Computed values

formula  space group  case  functional  remark  result  measured
ordered Ga0.5Al0.5N(010)  Pmc21  5.4 Å slab  DFT (PBE)  doubtful: it includes the strain energy of another functional's geometry  surface energy γ 1.5 J/m^2  -
InGaSSe  -  Pb substituting for In in a sheet, 1 in 9  HSE06 hybrid DFT  -  calculated largest gap near EF 1.438 eV; max. atomic spin moment ms 0.233 μ_B  -
ordered ThSi0.5Ge0.5  Pmc21  -  DFT (PBEsol)  -  minimum optical phonon frequency ω_min at the Γ point (imaginary modes negative) 69.71 1/cm  -
NaCuO  I4/mmm  -  HSE06+D4  -  calculated band-gap energy 2.7 eV  -
ordered In0.5Ga0.5S0.25Se0.75  Cm  -  PET-OMat-S+D3(BJ) (machine-learned potential)  -  minimum optical phonon frequency ω_min at the Γ point (imaginary modes negative) 41.52 1/cm  -
CrCo(110)  P4/mmm  5.2 Å slab  MEAM (force field)  -  surface energy γ 2.0 J/m^2  -
D019 yttrium trialuminide  P63/mmc  Al_i^0, calculated in a cell of 24 atoms  DFT (PBEsol)  -  D(E) averaged from about 0.4 eV below to about 0.4 eV above EF 0.303 states/eV per atom  -
ordered Mg0.2Cd0.2Hg0.6S(100)  Imm2  8.3 Å slab  DFT (PBEsol)  -  ionization potential 5.8 eV  -
RuIrZnSn  P4mm  -  PET-MAD-S 1.6 (machine-learned potential)  -  cell volume per atom 15 Å3/atom  -
BaHg2Si2Se7  Pc  Se_Si^0 (site 2 of 2), calculated in a cell of 24 atoms  PBE+D3  -  calculated largest gap near EF 0.819 eV; calculated energy separation between the highest filled and lowest empty states 0.819 eV  -
Y3Ag2  -  (100) film, about 8 Å thick, with Cu for the outermost Ag  DFT (PBE)  -  D(E) averaged from about 0.2 eV below to about 0.2 eV above EF 1.398 states/eV per atom  -
HfSnO4(100)  P21/m  11.3 Å slab  PET-OMat-S+D3(BJ) (machine-learned potential)  -  surface energy γ 1.5 J/m^2  -
zinc-blende aluminum arsenide(110)  -  18.2 Å slab  HSE06@PBE  -  electron affinity (EA) 4.1 eV  AlAs (F-43m): electron affinity = 3.5 eV (300 K)
Tl2NiSnTe4  I-42m  -  PET-OMat-S (machine-learned potential)  doubtful: it relaxed to a cell whose proportions differ from the given one's by over 8%; without LO-TO splitting  ω_max(Γ) 213 1/cm  -
Bi3SbTe6  Cm  Br_Te (site 1 of 6), sublattice concentration 1/18  PBE+D3(BJ)  -  unit-cell parameter a 7.622 Å; unit-cell parameter b 4.412 Å; c-axis lattice parameter 19.85 Å; avg. dopant–NN distance (3 neighbors) 3.098 Å; relative change in mean atomic volume -0.115 %  -
4H-silicon carbide  P63mc  at a (0001) biaxial strain of -1%  DFT-LDA  -  calculated largest gap near EF 2.101 eV; calculated energy separation between the highest filled and lowest empty states 2.101 eV  unstrained SiC (4H, P63mc): band gap = 3.26 eV (below 5 K)